DFT results

Formula  Symmetry  Case  Method  Remark  Result
ordered Cd0.2Zn0.8O  R3m  (0001) in-plane biaxial strain of +3%, no out-of-plane cell relaxation  HSE06  without LO-TO splitting  highest Γ-point phonon frequency 553 cm^-1
LiBaZnF6  P312  -  HSE06  -  ΔH_f -2.71 eV atom⁻¹
Heusler MnFe2Si  -  ε_biax = -0.8% in the (110) plane  PET-OMat-S (machine-learned potential)  -  strain energy 2.393 meV atom⁻¹; average in-plane stress (tensile positive) -4.382 GPa
Nb3Pd  Cmmm  -  BEEF-vdW  -  theoretical bandgap 0.00 eV
LaVO4  I41/a  -  PET-OMat-S (machine-learned potential)  -  κ_l,avg (300 K) 4.670 W/(m·K); phonon thermal conductivity perpendicular to the c-axis at room temperature 5.370 W/(m·K); c-axis κ_lat at room temperature 3.269 W/(m·K); lattice thermal conductivity (κ_xx + κ_yy + κ_zz)/3 at room temperature with one isotope per element 4.674 W/(m·K)
Sc3PdN  I4/mcm  on the lattice of Sc3PdO  HSE06  -  theoretical bandgap 0.00 eV
Ca6SSe5  C2/m  -  r2SCAN+D4  -  harmonic average of the effective mass of holes over crystal directions 0.445 m₀
ordered Mg0.2Zn0.8Se  I-4m2  -  HSE06  -  electron effective mass m* 0.15 m₀
TaNi2Al  Fm-3m  -  r2SCAN+SOC  -  density of states N(E) averaged over approximately E_F ± 0.2 eV 0.562 states/eV per atom
Cs2SnCl4Br2  C2/m  -  vdW-DF2  without LO-TO splitting  highest Γ-point phonon frequency 240 cm^-1
ordered Hf0.25Zr0.25Ti0.5TaGe  Amm2  -  BEEF-vdW  -  density of states N(E) averaged over approximately E_F ± 0.4 eV 0.580 states/eV per atom
ordered Zn0.25Cd0.75Te  Amm2  -  r2SCAN  -  V/N 35.3 Å^3/atom
WRu2Zn  P4/mmm  -  PBEsol  -  lowest Γ-point phonon frequency excluding acoustic modes (imaginary reported as negative) 112.7 cm^-1
KCo2As2  I4/mmm  -  PET-OMat-S (machine-learned potential)  without LO-TO splitting  highest Γ-point phonon frequency 303 cm^-1
Ba4SbI2Cl3  Cm  -  HSE06  -  electron effective mass m* 0.50 m₀
GaAl3N3As  R3m  -  vdW-DF3-opt1  -  V/N 13.1 Å^3/atom